DFT results

| Compound | Space group | Method | Interband ε2 (0.5 eV) | Interband ε2 (0.75 eV) | Interband ε2 (1 eV) | Interband ε2 (1.25 eV) | Interband ε2 (1.5 eV) | Interband ε2 (2 eV) |
|---|---|---|---|---|---|---|---|---|
| La1 Pd4 Si4 Y1 | P4/mmm | DFT (r2SCAN) | 42 | 39 | 28 | 19 | 13 | 8.9 |